First-principles data

With BEEF-vdW, we obtain for a (010) film of W2Ga2Al7 (about 12 Å thick (on the ordered crystal's own axes)) a DOS within ~0.2 eV of E_F of 0.518 states/eV per atom. Calculations on the (100) surface of MoPd2 in Cmcm (8.2 Å film) with r2SCAN+SOC yield a DOS within ~0.2 eV of E_F of 1.146 states/eV per atom.